crystal, system, functional, remark, density [g/cm3], effective infrared-active mode frequency [cm⁻¹]
tetragonal (P42/nmc) Hf0.5Zr0.5O2 with Ga on 9.38% of the cation sites and P on 9.38% of the cation sites, "stress-free, one quasi-random Hf13Zr13Ga3P3O64 cell", r2SCAN+rVV10, "the tetragonal cell is distorted, and is tetragonal only on average", 7.608, 284